Simulation summary

| compound | symmetry | system | theory | remark | result |
|---|---|---|---|---|---|
| amorphous In-Ga oxide (In:Ga = 1:1) | - | O atom (bonded to 2 In and 1 Ga; 2.69 Å from the defect) at an O vacancy holding one H (charge -1; as H on metal; the missing O was bonded to 2 In and 2 Ga; nearest metals Ga at 1.9 Å, In at 2.1 Å, In at 2.2 Å, Ga at 2.3 Å and Ga at 3.6 Å) | HSE06 on r²SCAN geometries | such values missed their lab check; a learned potential made the glass; metals trap two of the electrons, and in HSE06 such forms are almost never as stable as charge +1; the sign means little, as η is near 1 | quadrupole coupling C_Q of ¹⁷O 3.88 MHz |
| In dangling bond (backed by two P and one O) with Si in place of the In near the interface of Al2O3 on In-terminated InP(001) | - | in InP, 0.3 Å from the lower cation-terminated InP(001)/Al2O3 interface (no. 2) | r²SCAN | one site in one model; shallow levels aren't counted; the defect moves or rebonds away from this site | stable charge with the Fermi level at the VBM of InP 2 e; stable charge with the Fermi level at the CBM of InP 1 e |
| gaseous ZrCpMe | - | name: (cyclopentadienyl)(methyl)zirconium | G0W0@ωB97X-D3(BJ)//ωB97X-D3(BJ) | not checked against measurements | binding energy of occupied level 1 (counted from the highest, with levels of like energy grouped) 6.0 eV; binding energy of occupied level 2 (counted from the highest, with levels of like energy grouped) 6.4 eV; binding energy of occupied level 3 (counted from the highest, with levels of like energy grouped) 8.7 eV; binding energy of occupied level 4 (counted from the highest, with levels of like energy grouped) 9.2 eV; binding energy of occupied level 5 (counted from the highest, with levels of like energy grouped) 9.4 eV; binding energy of occupied level 6 (counted from the highest, with levels of like energy grouped) 12.8 eV |
| α-quartz silicon dioxide | - | defect pair of fluorine at the oxygen position and sulfur at the oxygen position, charge 0, spin 1/2, about C1 symmetry, nucleus: S with 2 Si at 2.07 to 2.11 Å, part of the defect, 2.11 Å from the atom with the most spin | DD-PBE0 on HSE06 geometries | this charge is never the stable one | quadrupole coupling eQVzz/h of ³³S 21.7 MHz; net spin on the atom (in its Voronoi cell) 0.130 electrons |
| non-crystalline Ga2O3 | - | O atom (of a hydroxyl; neighbours Ga at 1.91 Å (which has 4 O), Ga at 2.05 Å (6 O), Ga at 2.30 Å (6 O); H at 0.976 Å; 0.98 Å from the defect) at interstitial H (charge +1; as a hydroxyl; nearest metals Ga at 2.3 Å, Ga at 2.4 Å, Ga at 2.7 Å, Ga at 2.7 Å and Ga at 3.0 Å), smeared by 1 eV, energy axis anchored to the peak position measured for ZnO | r²SCAN with a full core hole | not checked against measurements; a learned potential made the glass | peak cross-section of the O K-edge absorption (1st of 2 peaks) 1.83 Mb; peak cross-section of the O K-edge absorption (2nd of 2 peaks) 1.18 Mb |
| α-Al2O3 | R-3c | vanadium (V, which isn't a vacancy) on Al's site, charge -1, spin 3/2, about C3 symmetry, nucleus: Al with 6 O at 1.80 to 2.00 Å, 3.23 Å from the atom with the most spin, mean of 3 alike | PBEsol on HSE06 geometries | the isotropic part lacks core polarization | isotropic ²⁷Al hyperfine coupling a 4.97 MHz; axial ²⁷Al hyperfine coupling b (A∥ = a + 2b) 0.59 MHz |
| ScAl | Pm-3m | niobium diffusing by the vacancy mechanism, replacing aluminum, with an aluminum-site vacancy as its partner | r²SCAN | this method missed its lab check; the whole cell distorts, so it may depend on the cell's size; an upper bound | activation energy of diffusion at a fixed vacancy concentration 3.08 eV |
| product complex for the gas-phase ligand-exchange reaction GeCl3CH3 + Al(CH3)3 → GeCl2(CH3)2 + Al(CH3)2Cl | - | singlet state | ωB97X-D3(BJ) | - | Ge-Cl distance (bond that the reaction breaks) 3.53 Å; Ge-Cl Mayer bond order (bond that the reaction breaks) 0.06; Al-C distance (bond that the reaction breaks) 3.95 Å; Al-C Mayer bond order (bond that the reaction breaks) 0.00; Ge-C distance (bond that the reaction forms) 1.92 Å; Ge-C Mayer bond order (bond that the reaction forms) 1.11 |
| amorphous ternary oxide containing gallium and zinc in a mole ratio of 5 to 1 | - | O atom (bonded to 2 Ga and 2 Zn; to 2 Ga and 1 Zn without the defect; 3.17 Å from the defect) at an O vacancy with one H 3.9 Å away (charge +1; as H on metal; the missing O was bonded to 3 Ga; the metals nearest to the vacant site are Ga at 1.8 Å, Ga at 2.1 Å, Ga at 2.4 Å, Ga at 2.9 Å and Ga at 3.2 Å) | r²SCAN | not checked against measurements; a learned potential made the glass; without the cell's charged background, about 0.2 eV higher per unit of positive charge; with the core hole its sign may differ | initial-state O 1s binding-energy shift (relative to its element's mean in the defect-free film) -0.33 eV; initial-state O 1s binding-energy shift (relative to the same atom without the defect) -0.17 eV |
| unsupported 6-cation-layer Hf0.5Zr0.5O2 (110) slab cleaved from the tetragonal P42/nmc phase | - | indexing cell 3.6 × 3.6 × 5.2 Å, alternate-plane Hf/Zr order, adsorbate per face: 1 O as peroxide per 26 Å² | one-shot HSE06 on r²SCAN+rVV10 orbitals and geometries | not checked against measurements; the bare film is only metastable; it may have no barrier to the lower form; only metastable | energy change from the bare film (per O added as a peroxide, taking up O2, negative if favorable) 0.026 eV; change in ionisation energy from the bare film (from the bulk band edge, mean of both faces) -0.20 eV |
| hexagonal lanthana | - | defect pair of yttrium at the lanthanum position and the oxygen self-interstitial, global-minimum configuration found for each charge state | r²SCAN | not checked against measurements | relaxation volume (charge 0) 7.0 Å³; slope of the formation energy with tensile biaxial strain in the (001) plane (charge 0) -10 meV/%; slope of the formation energy with tensile strain under uniaxial stress along [100] (charge 0, minimum over orientations) -38 meV/%; slope of the formation energy with tensile strain under uniaxial stress along [100] (charge 0, maximum over orientations) 18 meV/% |
| TaC (tantalum monocarbide) | Fm-3m | iron diffusing by the vacancy mechanism, replacing tantalum, with a tantalum-site vacancy as its partner | RPBE on r²SCAN geometries | not checked against measurements; activation energies built on it missed their lab check | migration barrier (in all three dimensions) 4.11 eV; top of the highest hop in which the guest moves (above the lowest guest-vacancy pair) 1.46 eV |
| missing O atom near the interface of amorphous La2O3 with amorphous SiO2 | - | 4-coordinated site (all La) in amorphous La2O3, 6.1 Å away from interface 1 | TASK | one site in one model; shallow levels aren't counted; a nearby site is lower; a lower state of another sort isn't counted; includes a wider rearrangement of the stack; a lower structure may be missing | stable charge with the Fermi level at the VBM of amorphous La2O3 2 e; stable charge with the Fermi level at the CBM of amorphous La2O3 -1 e |
| amorphous ternary oxide containing indium and zinc in a mole ratio of 5 to 1 | - | O atom (bonded to 3 In and 1 Zn at 1.97 to 2.36 Å), melt-quench model no. 6, without defects | HSE06 on r²SCAN geometries | such values missed their lab check; a learned potential made the glass | quadrupole coupling C_Q of ¹⁷O 4.43 MHz |
| the gas-phase silylation WO2Cl2 + SiHCl3 → WO2(SiCl3)Cl + HCl | - | - | transition-state theory with Eckart tunneling on ωB97M-V//ωB97X-D3(BJ) | not checked against measurements | log10 of the rate constant in cm³ molecule⁻¹ s⁻¹ (100 °C, high-pressure limit) -40.9; log10 of the rate constant in cm³ molecule⁻¹ s⁻¹ (200 °C, high-pressure limit) -35.4; log10 of the rate constant in cm³ molecule⁻¹ s⁻¹ (300 °C, high-pressure limit) -31.7; log10 of the rate constant in cm³ molecule⁻¹ s⁻¹ (400 °C, high-pressure limit) -29.1 |
| C(CH3)CH2CH2CHCH ring adsorbed on Ir(100) | - | - | rev-vdW-DF2 | - | net Bader charge on the adsorbate -0.09 e; work function change on adsorption (one adsorbate per 1.19 nm²) -0.94 eV; highest harmonic wavenumber of the adsorbate 3006 cm-1 |